First-principles data

| crystal | symmetry | functional | Zr–neighbour distance averaged over the 11 closest atoms [angstrom] |
|---|---|---|---|
| Zr2ScRu3P3 | Amm2 | PBE | 2.856 |